Calculated properties

Calculations on C on N's site with added H near the interface of Al2O3 on GaN(0001) (4.1 Å into the GaN from interface 1, the Ga face, (0001), of GaN against Al2O3) with TASK (remark: one site in one model; shallow levels aren't counted) yield a thermodynamically stable charge state for all Fermi levels in the GaN gap of 0.00 e.
With DFT-r2SCAN, we obtain for a near-interface H interstitial at Si3N4 on GaN(1-100) (0.8 Å into the amorphous Si3N4 from interface 2, bonded to 1 N at charge +1, bonded to 1 Ga + 1 Si at charge -1) (remark: one site in one model; shallow levels aren't counted) a thermodynamically stable charge state for all Fermi levels in the GaN gap of 1 e.
With DFT-r2SCAN, we obtain for an O vacancy with added NH near the interface of SiO2 on the polar faces of GaN (0.7 Å into the amorphous SiO2 from interface 1, the Ga face, (0001), of GaN against SiO2) (remark: one site in one model; shallow levels aren't counted) a thermodynamically stable charge state for all Fermi levels in the GaN gap of 0.00 e.